At the r2SCAN on HSE06 geometries level, substitutional technetium in cubic carbon (space group Fd-3m) (charge +1, spin 1, about Td symmetry, nucleus: C with 4 C at 1.52 to 1.54 Å, 5.06 Å from the atom with the most spin, mean of 12 alike) (remark: in a test radical the isotropic part was over 25% off the all-electron value) shows a carbon-13 contact hyperfine coupling of 0.82 MHz and a b(¹³C) (where A∥ = a + 2b) of 0.19 MHz.
According to PBEsol on HSE06 geometries, Cl on C's site next to vanadium (V, which isn't a vacancy) on Si's site in 4H-SiC (space group P63mc) (4H polytype, charge -1, spin 3/2, on the hexagonal site of C and the hexagonal site of Si, about Cs symmetry, nucleus: C with 4 Si at 1.87 to 1.91 Å, 4.53 Å from the atom with the most spin, mean of 3 alike) has a carbon-13 contact hyperfine coupling of 6.60 MHz, a b(¹³C) (where A∥ = a + 2b) of 0.58 MHz and a site spin magnetisation (Voronoi-cell integration) of 0.016 electrons.